DFT results

Crystal  Symmetry  Method  Volume [Å³/atom]
CdSc2Te4  #227  r2SCAN+rVV10  32